Computed values

Si(110) surface with its remaining dangling bonds terminated by H, reaction GeCl2(g) → GeCl2* (addition to dangling bonds; the Ge atom bridges the two sites) at two bonded surface atoms (bare Si and bare Si), 1.25 nm² surface cell by transition-state theory on RPBE//r2SCAN+rVV10 (remark: r2SCAN+rVV10 missed its lab check on barriers; a barrierless path may exist; a lower path may exist) => log10(rate/s⁻¹) per free site from the gas at 1 Torr, 800 °C 1.8, log10(rate/s⁻¹) per free site from the gas at 1 Torr, 1000 °C 1.8, log10 of the rate coefficient in s⁻¹ for crossing the barrier out of the adsorbed state at 400 °C 11.2, log10 of the rate coefficient in s⁻¹ for crossing the barrier out of the adsorbed state at 600 °C 11.5, log10 of the rate coefficient in s⁻¹ for crossing the barrier out of the adsorbed state at 800 °C 11.6, log10 of the rate coefficient in s⁻¹ for crossing the barrier out of the adsorbed state at 1000 °C 11.8
α-quartz SiO2(0001) with 9.7 geminal silanols per nm², etch step (*O)2SiF(OH) + H2O(g) → (*O)SiF(OH)2 + *OH (H2O breaking the Si-O back bond), 1.44 nm² cell by transition-state theory on rev-vdW-DF2//r2SCAN+rVV10 (remark: r2SCAN+rVV10 missed its lab check on barriers; a higher saddle may lie on the way) => log10(rate/s⁻¹) per free site, from the gas at 1 Torr and 25 °C -15.3, log10(rate/s⁻¹) per free site, from the gas at 1 Torr and 250 °C -8.0, log10(rate/s⁻¹) per free site, from the gas at 1 Torr and 600 °C -3.9, log10 of the unimolecular rate constant in s⁻¹ at 25 °C, adsorbed state to transition state -12.4, log10 of the unimolecular rate constant in s⁻¹ at 250 °C, adsorbed state to transition state -2.0, log10 of the unimolecular rate constant in s⁻¹ at 600 °C, adsorbed state to transition state 3.5